the reaction ZrCl4* + AlI3* → AlClI3* + ZrCl3* on Al-terminated D023-ZrAl3(110) by rev-vdW-DF2 (remark: this method missed its lab check; a lower path, on which other bonds change too, may exist; a much lower path may exist; further bonds break past the saddle) -> activation barrier with respect to the separately adsorbed reactants 2.24 eV
C diffusion along the coincidence interface of Rh(111) with bcc Ta(110), matched at 6:5 surface cells, rotated by 19.5°, Ta strained by -0.4% and -2.4% by r2SCAN (remark: this method missed its lab check; an idealized interface; metastable, as the host can rebuild around the defect) -> ΔE_sub of C relative to the most stable C state there 1.94 eV
monoclinic hafnia, Sr_Hf–Ta_Hf center, charge -2, spin 1/2, about C1 symmetry, nucleus: Ta with 7 O at 1.94 to 2.29 Å, part of the defect and with the most spin by DD-PBE0 on HSE06 geometries (remark: transition-metal guests' couplings missed their lab check; much of the isotropic part may be the PAW potential's error; the PAW potential made test molecules' isotropic parts too large; the orbital term is left out, and may be large; the isotropic part lacks core polarization) -> isotropic hyperfine interaction parameter for tantalum-181 -532 MHz
Si-Si scission by F⁻(aq) (Si model cluster: SiF3-SiH(SiH3)2), 3 additional explicit water molecules, 1 M etchant, associative mechanism by r²SCAN-D4/SMD//B3LYP-D4 (remark: this method missed its lab check; the change with temperature is unreliable) -> log10 of the Eyring rate constant per bond (s⁻¹) at 80 °C and 1 M etchant 5.4
bare Si0.5Ge0.5(100), with buckled dimers (p(2×2)), etch step SF6(g) → 2 F (each on 1 Si) + SF4 (on 1 Ge), where the SF4 is held only through its F, with no bond from its S to the surface (SF6 breaking its S-F bond), 1.22 nm² cell by HSE06-D3(BJ)//r²SCAN+rVV10 (remark: its k-points omit Γ, so the gap may be too wide; one random arrangement of the alloy) -> calculated thin-slab energy gap before the reaction step, taking surface states into account 0.92 eV, pre-reaction highest occupied energy level of the slab with respect to vacuum -5.43 eV, vacuum-aligned LUMO level of the starting slab -4.51 eV, calculated thin-slab band gap including surface states at the transition state 0.64 eV, calculated E_gap (thin slab, incl. surface states, products adsorbed) 0.71 eV
RuTi (space group Pm-3m, no. 221), N bound to the Ru vacancy, 1 Ru and 4 Ti around the N atom, energy to form the vacancy counted, N2 gas as the N source, removed Ru placed in a pure Ru reservoir by RPBE on rescaled r²SCAN geometries (remark: not checked against measurements) -> E_sol (no ZPE) 1.10 eV, E_sol incl. r2SCAN ZPE 1.13 eV
4H-silicon carbide (space group P63mc, no. 186), Al_Si–O_C center, 4H polytype, charge 0, spin 1/2, on the hexagonal site of C and the quasi-cubic site of Si, about C1 symmetry, nucleus: Al with 1 O at 1.94 Å and 3 C at 1.95 to 1.97 Å, part of the defect, 3.31 Å from the atom with the most spin by HSE06 (remark: the isotropic part lacks core polarization) -> ²⁷Al isotropic hyperfine coupling constant 1.15 MHz, axial part b of the aluminum-27 hyperfine interaction (A∥ = A_iso + 2b) 1.73 MHz
reaction Ir(cod)Cp(g) + 69/4 O2(g) → Ir(s) + 13 CO2(g) + 17/2 H2O(g), cod: 1,5-cyclooctadiene by rev-vdW-DF2 (remark: this method missed its lab check, putting depositions too far uphill) -> ZPE-uncorrected reaction energy (electronic energies only) -72.23 eV, ΔG_rxn (200 °C, each gas at 1 bar) -73.93 eV, ΔG_rxn (300 °C, each gas at 1 bar) -74.37 eV, ΔG_rxn (400 °C, each gas at 1 bar) -74.82 eV
layered hexagonal GaN co-doped with 8.33 cat% Zn and 8.33 cat% Sn, held flat, cell and ions relaxed to zero stress, single Ga40Zn4Sn4N48 SQS cell by HSE06 on r²SCAN+rVV10 geometries (remark: this method missed its lab check) -> calculated band gap (counting any defect levels) 2.14 eV
gaseous Pb(OH)2, name: dihydroxolead by binary-encounter-Bethe (BEB) theory on G0W0 levels//ωB97X-D3(BJ) (remark: not checked against measurements; too low, as an outer core shell is left out) -> ionization rate constant Kiz for Maxwellian electrons at Te = 2 eV 2.4e-16 m³/s, ionization rate constant Kiz for Maxwellian electrons at Te = 3 eV 1.9e-15 m³/s, ionization rate constant Kiz for Maxwellian electrons at Te = 5 eV 1.2e-14 m³/s, ionization rate constant Kiz for Maxwellian electrons at Te = 10 eV 6e-14 m³/s
antipolar orthorhombic (Pbca) ZrO2 with Sc on 6.25% of the cation sites and Mo on 3.12% of the cation sites, stress-free, one quasi-random Zr29Sc2MoO64 cell by r²SCAN+rVV10 -> effective number of nearest neighbors of Sc 6.8, average bond distance of Sc to its bonded neighbors 2.168 Å, effective number of nearest neighbors of Zr 6.8, average bond distance of Zr to its bonded neighbors 2.146 Å, effective number of nearest neighbors of Mo 6.5, average bond distance of Mo to its bonded neighbors 1.978 Å
N on S's site in free-standing monolayer 1T-SnS2 by dielectric-dependent range-separated hybrid r²SCAN (remark: such values missed their lab check) -> (2+/0) defect level above the top of the valence band 0.75 eV, (2+/0) defect level below the bottom of the conduction band 2.83 eV, Fermi-level position of the +2/0 charge-state transition, with the vacuum level as zero -7.27 eV
antipolar orthorhombic (Pbca) ZrO2 with Ga on 12.5% of the cation sites and compensating vacancies on 3.12% of the O sites, clamped to the polar phase's (001) plane at +2% biaxial strain, in its own lowest orientation, one quasi-random Zr28Ga4O62 cell by r2SCAN (remark: not checked against measurements) -> shortest cell edge in the pseudocubic setting 4.936 Å, intermediate-length cell edge in the pseudocubic setting 5.155 Å, length of the longest pseudocubic cell edge 5.389 Å
3C-gallium(III) phosphide, N_P–O_P center, charge 0, Cs symmetry, atom: the defect's O, with 3 Ga as neighbours by r2SCAN -> on-site force constant along the stiffest axis (all other atoms fixed) 10.4 eV/Å², on-site IFC (intermediate axis, other atoms fixed) 9.49 eV/Å², minimum principal value of the onsite force-constant tensor Φii (all other atoms clamped) 3.32 eV/Å²
F on O's site in amorphous In-Ga-Zn oxide (In:Ga:Zn = 3:1:1), at an O site originally bonded to In at 2.03 Å, In at 2.06 Å, In at 2.09 Å by HSE06 (remark: a learned potential made the glass; not checked against measurements; one site in one model) -> Fermi level, counted upwards from the conduction band minimum, at which the ion takes two electrons and parts into a neutral O vacancy and a distant ion (charge +1) 0.72 eV
Ni substituting for Al at the Σ3 (111)[1-10] symmetric tilt grain boundary in CsCl-type IrAl, most stable site, one solute atom per 0.62 nm² by r2SCAN -> r_min(Ni–Al) measured from the solute 2.36 Å, r_min(Ni–Ir) measured from the solute 2.67 Å, Bader charge on the Ni solute atom -0.59 e, m_Hirshfeld of the Ni solute 0.00 μ_B, Ni solute Voronoi volume 14.9 Å3
CuCl2(001), reaction Cu* + 2 Cl* + CH3SH(g) → Cu vacancy + CuCl(SCH3)(g) + HCl(g) at a top Cu atom (originally bonded to 4 Cl), 1.67 nm² cell by rev-vdW-DF2//r²SCAN+rVV10 (remark: r2SCAN+rVV10 missed its lab check on which materials etch; a lower magnetic state may exist; its electronic state is in doubt) -> overall reaction energy per atom removed 2.52 eV
(2×1)-reconstructed Si(100) surface with each dimer atom capped by a single F, etch step (*Si)2(*SiF)SiF → the surface without it + SiF2(g) (SiF2 leaving, with its neighbour's F; biaxially strained by -2%), lateral cell size: 1.14 nm² by r²SCAN+rVV10 (remark: its k-points omit Γ, so the gap may be too wide) -> pre-reaction highest occupied energy level of the slab with respect to vacuum -6.60 eV, vacuum-aligned LUMO level of the starting slab -5.20 eV
oxygen-vacancy–nitrogen complex near the interface of an amorphous Al2O3 film on amorphous InGaZnO4, 2.0 Å deep in a-Al2O3, measured from interface 1 by HISS (remark: one site in one model; shallow levels aren't counted; the defect moves or rebonds away from this site; includes a wider rearrangement of the stack; a more oxidized form may be more stable) -> stable charge state at the a-InGaZnO4 VBM 5 e
P-doped amorphous SiO2 (PSG) with eight Si atoms for every P atom (simulation cell Si32P4O74), reaction P-O + HBr → P-Br + H-O of one molecule with one P-O bond, for one 1.55 Å bond taken as typical, with O (linking 1 P and 1 Si at 152°) displaced from the attacked P (4-fold coordinated by O) by r²SCAN+rVV10 (remark: the glass is a bond-switching model) -> calculated HOMO–LUMO gap at Γ of the initial molecule-free cell 5.77 eV, calculated zone-center band gap of the supercell with the intact molecule next to the reaction site 4.72 eV, calculated HOMO–LUMO gap of the transition-state cell at Γ 3.03 eV, calculated Γ-point band gap of the product supercell 5.38 eV
bare (110)-oriented tantalum surface, F atom (bonded to C; one of 6 alike) of intact adsorbed hexafluoroacetylacetone (enol), at a coverage of 0.81/nm² by PBEsol ΔSCF on r²SCAN+rVV10 geometries (remark: its lab check passed, but had no case like this) -> F 1s BE (vs. EF, one-point calibration to experiment) 687.67 eV
O3* → O2* + O* on Ru(0001) already carrying 2.9 × 10¹⁴ PF3/cm², periodic surface cell of 1.02 square nanometres by RPBE//rev-vdW-DF2 (remark: an adsorbed state may be short-lived; no saddle was found on the path) -> height of the proposed path's energy maximum above the individually adsorbed products 5.30 eV
C-type yttria, Al_Y–Si_Y center, charge 0, spin 1/2, on the Y site with 6 O at a mean 2.28 Å and the Y site with 6 O at a mean 2.28 Å, about C1 symmetry, nucleus: O with 4 Y at 2.23 to 2.29 Å, 4.26 Å from the atom with the most spin by HSE06 (remark: this charge is never the stable one) -> oxygen-17 hyperfine interaction tensor eigenvalue closest to zero -13.5 MHz, ¹⁷O principal hyperfine coupling constant (middle by magnitude) -14.2 MHz, principal component of A(¹⁷O) with the largest absolute value -24.0 MHz, core correction A1c to the ¹⁷O Fermi-contact hyperfine coupling 2.00 MHz
polar orthorhombic (Pca21) Hf0.5Zr0.5O2 with Mg on 6.25% of the cation sites and Nb on 12.5% of the cation sites, stress-free, one quasi-random Hf13Zr13Nb4Mg2O64 cell, uniform polarization reversal with the polar and spacer layers swapping roles by r²SCAN+rVV10 -> average anion displacement relative to the cations 0.555 Å, Z* of an anion averaged over its travel -1.99 e
single Rh atom adsorbed on the pristine β-Mo2N(001) surface by transition-state theory on rev-vdW-DF2 (remark: the same calculation in r2SCAN+rVV10 missed its lab check on barriers) -> hopping rate per path in the second easiest direction at 25 °C 1e-07 s⁻¹, hopping rate per path in the second easiest direction at 100 °C 0.00069 s⁻¹, hopping rate per path in the second easiest direction at 250 °C 16 s⁻¹, hopping rate per path in the second easiest direction at 400 °C 4100 s⁻¹
gas-phase proton-transfer reaction Ta(NH2)Br4 + NH3 → Ta(NH2)2Br3 + HBr by CCSD(T)//ωB97X-D3(BJ) (remark: the same calculation in ωB97M-V missed its lab check on activation energies; its basis overbinds saddles with such heavy atoms, so the barrier is probably too low) -> relative enthalpy ΔH of the singlet TS in step 1 of 2 at 298 K (separated reactants as zero) 27.3 kJ/mol
amorphous Si46N32C26H28 (SiCN:H, [H] = 21 at.%), reaction Si-C + H2 → Si-H + H-C of one molecule with one Si-C bond, pre-reaction complex at one 2.09 Å Si–C bond chosen for a low-energy transition state, attacked Si bonded to 2 N and 2 C, leaving C bonded to 1 H and 3 Si at 101°, 111° and 129° to that bond by r²SCAN+rVV10 (remark: the glass is a bond-switching model) -> Bader charge on the attacked Si atom 2.80 e, AIM charge on the departing carbon atom -1.84 e, q_Bader(attacking H of the molecule) -0.01 e, Bader charge on the transferred H atom -0.02 e
Cu(acac)2 adsorbed on Al-terminated θ-CuAl2(001) precovered with 10.9 O per nm², 1.83 nm² cell, acac: acetylacetonate by RPBE//rev-vdW-DF2 (remark: the same calculation in rev-vdW-DF2 missed its lab check on clean surfaces; the surface itself rearranges; the layer rearranges into a lower form than its reference; an adsorbed state may be short-lived; it may split as it lands; the layer has a lower arrangement that the search missed; the clean surface was searched harder than the layer; it binds differently on the clean surface) -> shift in adsorption energy vs. the clean surface (positive if weaker) 0.46 eV
reaction Hf(CH3)2Cp2* + H* → Hf(CH3)2(Cp)* + CpH* on Si-terminated HfSi(210) (axes b < c < a) by optB88-vdW//rev-vdW-DF2 (remark: this method puts whole depositions too far uphill) -> energy of reaction with all species adsorbed separately -0.39 eV
gaseous Cu(acac)(thf), name: (acetylacetonato)(tetrahydrofuran)copper by ωB97X-D3(BJ) -> zero-point energy 6.326 eV
amorphous In-Ga-Zn-O (In:Ga:Zn = 1:4:1), O atom (bonded to 3 Ga; 2.74 Å from the defect) at an O vacancy (charge 0; the missing O was bonded to 2 Ga and 1 Zn; nearest metals Zn at 1.3 Å, Ga at 1.5 Å, Ga at 2.9 Å, Ga at 3.2 Å and Ga at 3.3 Å) by r2SCAN (remark: not checked against measurements; a learned potential made the glass; with the core hole its sign may differ) -> initial-state O 1s core-level binding energy shift relative to the O average in the defect-free film 0.59 eV, O 1s binding energy shift in the initial-state approximation, relative to the same atom without the defect -0.23 eV
a-In-Zn-O (In:Zn = 1:5) containing an O_i defect, site that relaxes to a peroxide ion in charge state 0, with one O bonded to two In at 2.16 and 2.21 Å and the second O to two Zn at 1.97 and 2.00 Å by r2SCAN (remark: a learned potential made the glass; not checked against measurements, and a related check on crystals missed; a single hole may be bound too weakly; one site in one model; includes a lasting rearrangement of the glass; a lower form of another sort isn't counted) -> (0/−) defect level below the bottom of the conduction band 0.69 eV, (−/2−) defect level below the bottom of the conduction band 0.85 eV, (0/−) defect level above the top of the valence band 0.17 eV, (−/2−) defect level above the top of the valence band 0.02 eV